Computed values

DFT-r2SCAN gives TiLi2TeO6 in #225 an optical transition energy (median) of 7.218 eV.
WC gives 2H-YCuO2 in P63/mmc (+1.6% biaxial strain in the (10-10) plane) an E_strained − E_unstrained of 5.600 meV atom⁻¹ and an average in-plane stress (tensile positive) of 4.008 GPa.
DFT-HSE06 predicts that strontium peroxide in #63 has a calculated Eg^dir of 4.781 eV.
HSEsol gives ordered CdS0.375Se0.625 in #160 a calculated band gap Eg of 1.48 eV.
rev-vdW-DF2 gives BiCaS2Br in #12 a lowest zone-center optical phonon frequency (negative if imaginary) of 33.65 cm⁻¹, a mean phonon thermal conductivity κph at a temperature of 300 K of 1.691 W/m-K and a mean κ_lat of the monoisotopic crystal at T = 300 K of 1.699 W/m-K.
DFT-PBEsol predicts that Ga6AlN7 in I-4m2 has a transverse sound velocity vt of the polycrystalline aggregate of 4.326 km s⁻¹ and a θD from elastic constants of 639.2 K.
rVV10 predicts that ordered PtS0.5Se0.5Te in #160 has a mass per unit volume of 8.819 g/cc, a ⟨dNN⟩ of 2.670 Å, a lattice parameter along the a axis of 3.846 Å, a c of 33.36 Å and a mean distance between the platinum site and the 6 closest atoms of 2.678 Å.
OFR2 gives Sn2ZnZr in #123 (lattice fixed to that of ZrZnAl2) a calculated band gap Eg of 0.00 eV.
DFT-PBEsol gives MgAl2TiO6 in R3 (-2.4% uniaxial strain along [0001]) a volume of 9.2 Å³ per atom.
DFT-r2SCAN gives K4Au4Se3S in Pm an enthalpy of formation of -0.85 eV per atom.
MACE-MPA-0 (machine-learned potential) gives ordered Cd0.75Hg0.25SbAs0.5P0.5 in #8 a transverse sound velocity vt of the polycrystalline aggregate of 0.994 km s⁻¹ and a θD from elastic constants of 111.4 K.
DFT-HSE06 gives BeMgSi2As4 in #82 an effective mass of electrons of 0.36 m₀.
DFT-r2SCAN gives TaVP2 in #44 a density of states within about 0.2 eV of the Fermi energy of 0.215 states/eV per atom and a mean magnitude of the group velocity on the Fermi surface of 2.667 10⁵ m/s.
DFT-HSE06 predicts that BiTaO4 in I41/a has a calculated band gap Eg of 4.62 eV. In experiments on BiTaO4 (phase not stated), the band gap is 2.7 eV.
PET-OMAD-S (machine-learned potential) predicts that YNbO4 in P2/c has a compression modulus of 155 GPa.
AM05 predicts that ZrSc2CaO6 in #146 has a calculated band gap Eg of 4.35 eV.
DD-r²SCANH gives aluminium oxide in #36 ((001) in-plane biaxial strain of +3%, no out-of-plane cell relaxation) a calculated Eg^dir of 8.073 eV. Experimentally, unstrained Al2O3 (α, R-3c) has a band gap of 8.8 eV (300 K).
PET-OMat-S (machine-learned potential) predicts that Cu3AsS4 in #215 (uniaxial strain ε = +1% along [110]) has an E_strained − E_unstrained of 0.377 meV atom⁻¹ and a longitudinal stress in uniaxial tension (+) or compression (−) of 0.702 GPa.
PET-OMat-S+D3(BJ) (machine-learned potential) predicts that ordered ScSBr0.5I0.5 in #25 has a lowest zone-center optical phonon frequency (negative if imaginary) of 58.09 cm⁻¹.
TASK predicts that ordered Cd0.8Mg0.2Se in #119 has a calculated band gap Eg of 2.35 eV.
DFT (LDA) predicts that AlPt2Ti2Sb in #122 has a calculated band gap Eg of 0.74 eV.
DFT-PBEsol gives La2Ru2GeSi in P4mm a C33 of 92.19 GPa, a C44 of 20.41 GPa, a direction-averaged Drude plasma frequency of 3.428 eV, an unscreened plasma energy in the basal plane of 3.202 eV, an intraband plasma frequency ωp (E ∥ c) of 3.839 eV and a ρ0λ averaged over transport directions of 15.19 10⁻¹⁶ Ω m².
DFT-PBEsol predicts that ordered Mg0.5Zn0.5KF3 in #225 (lattice fixed to that of MgZnTl2F6) has a static dielectric constant ε0 of 10.1.
MS-PBEl predicts that RhRuHf2 in #225 (remark: doubtful) has a mean magnitude of the group velocity on the Fermi surface of 4.225 10⁵ m/s.